First-principles data

Task: estimate the B3LYP-D4/C-PCM with 12 explicit outer waters result for aqueous [Cu(C10H12N2O8)]²⁻ (octahedral, doublet, ligand bound by 2 amine N and 4 carboxyl O; ligand, in any protonation state: ethylenediaminetetraacetate).
Answer: average Cu–O bond distance for coordinated carboxy groups 2.077 Å, average Cu–N(amine) bond length 2.229 Å, no. of H-bonds donated to outer H₂O 0.00 and total number of HBs accepted from the outer solvating waters 10